Computed values

* Sr2YFeO6 (space group Fm-3m): PBEsol+U maximum site-projected spin moment 2.633 μB
* CeBiTe (space group P4/nmm), -4.5% biaxial strain in the (100) plane: HSEsol maximum site-projected spin moment 0.986 μB
* CuF3 (space group C2/m): r2SCAN+D3(BJ) maximum site-projected spin moment 1.124 μB, median energy of optical excitations 3.581 eV
* CrGaF6 (space group P-3): MN15 maximum site-projected spin moment 2.905 μB